Computed values

Formula & Case & Functional & Shortest bond from adsorbate C to surface Zr [Å] & Shortest hydrogen bond (N-H···O, from the adsorbate's H to the acceptor) [Å] & Largest change in N-H bond length on adsorption [Å] & Largest change in C-C bond length on adsorption [Å] & Largest change in C-N bond length on adsorption [Å] \\
\hline
pyrrole adsorbed on bare monoclinic ZrO2(-111) & molecular adsorbate, areal density 0.75 nm⁻² & r2SCAN+rVV10 & 2.98 & 1.76 & 0.030 & 0.015 & -0.012 \\